Calculated properties

According to PBEsol + Boltzmann transport, bcc tungsten (110) surface beneath a thin Al2O3 film quenched from the melt (layer with 48 atoms nm⁻², mean of 2 structures, cell cross-section 114 Å²) (remark: the same calculation in r2SCAN missed its lab check; a learned potential made the layer) has a diffuseness 1 - p of electron scattering (share of drift momentum lost, 0 if specular) of 0.553, an added resistivity times thickness per surface of a thick film (averaged over current directions) of 7.43 μΩ cm nm, an added resistivity times thickness per surface of a thick film (current along [001]) of 8.32 μΩ cm nm and an added resistivity times thickness per surface of a thick film (current along [1-10]) of 6.53 μΩ cm nm. At the PBEsol level, antipolar o-Hf0.5Zr0.5O2 (Pbca) doped with 6.25 cat.% V and with N on 3.12% of the anion sites (fully relaxed, single Hf15Zr15V2O62N2 SQS) (remark: not checked against measurements) shows an energy relative to the polar Pca21 phase of -6.2 meV per formula unit.